According to r2SCAN+U, ReFeCoO6 (P4_2nm) has a calculated density of 6.85 g cm⁻³ and an energy relative to competing phases of 77 meV atom⁻¹. At the r2SCAN level, RhRuKSb2 (P4/nmm) shows a volume of 25 Å3/atom.